DFT results

According to hybrid DFT (HSE06), barium yttrium silver selenide (BaYAgSe3) (Cmcm) has a calculated least direct gap of 2.38 eV and a calculated band gap with spin-orbit coupling of 1.97 eV. At the DFT (r2SCAN) level, mercury phosphide (HgP) (C2/m) shows a volume of 25 Å³/atom.